Computed values

| Compound | Symmetry | Case | Theory | Remark | Result |
|---|---|---|---|---|---|
| Ba2ZrMnO6 | P4/mmm, No. 123 | - | r2SCAN | not the ground state; doubtful: it includes the strain energy of another functional's geometry | formation enthalpy -3.05 eV/atom |
| AgPdMn2As2 | P-4m2, No. 115 | (001) slab, film thickness 13.0 Å | PET-OMat-S (machine-learned potential) | not the ground state | surface energy 0.54 J/m² |